Computed values

When Ga on Hf's site next to N on O's site in HfZrO4 in Pc (polar orthorhombic phase, Hf and Zr in alternate (001) planes, charge +3, spin 1/2, on the O site with 1 Hf and 2 Zr at a mean 2.11 Å, about C1 symmetry, nucleus: Ga with 4 O at 1.84 to 1.97 Å and 1 N at 1.93 Å, part of the defect, 1.93 Å from the atom with the most spin) is calculated with r²SCAN on HSE06 geometries (remark: the isotropic part lacks core polarization; in a test radical the isotropic part was over 25% off the all-electron value), the isotropic hyperfine parameter a(⁶⁹Ga) is 153 MHz and the anisotropic part (A∥ − a_iso)/2 of the ⁶⁹Ga hyperfine interaction is 14.2 MHz. When a Ga atom (bonded to 4 O; 3.31 Å from the defect) at interstitial H (charge -1; as H on metal; nearest metals In at 1.8 Å, In at 1.9 Å, Ga at 2.6 Å, Ga at 3.0 Å and Ga at 3.1 Å) in amorphous In-Ga oxide (In:Ga = 1:2) is calculated with r²SCAN (remark: not checked against measurements; a learned potential made the glass; usually not the lowest form at this charge; includes a lasting rearrangement of the glass; without the cell's charged background, about 0.2 eV higher per unit of positive charge; with the core hole its sign may differ), the initial-state Ga 1s binding energy relative to the average for gallium in the defect-free film is 0.29 eV and the initial-state chemical shift of the Ga 1s XPS binding energy from the same atom's defect-free value is -0.24 eV. We ran PBEsol ΔSCF on r²SCAN+rVV10 geometries on an N atom (in C7H20NSi, which has no bond to the surface; bonded to H, 2 C and Si; donating an H bond to O) of reacted SiMe3(NEt2) (turned into C7H20NSi (with H from the slab, with no bond to the surface)) on hydroxylated anatase TiO2(001) at a terminal OH coverage of 4.7 nm⁻² (coverage 0.78 × 10¹⁴ cm⁻²) (remark: its lab check passed, but had no case like this; the real surface's full reconstruction is left out; other products may be lower) and found that its N 1s core ionization energy (relative to the vacuum level of the surface with no adsorbate, calibrated using one experimental peak) is 406.42 eV. When a substitutional tungsten impurity at the germanium site in rutile GeO2 (defect charge +1, spin moment 1 μB, n_def = 1×10²⁰ cm⁻³, scattering by free carriers excluded, direction-averaged) is calculated with PBEsol (partly with r²SCAN force constants) + T-matrix and Boltzmann transport (remark: the same calculation in r2SCAN missed its lab check on dopants that give free carriers; leaves out scattering by the defect's spin or reorientation), the lattice thermal conductivity at 300 K with defect scattering from the mass difference only is 35.0 W/m-K.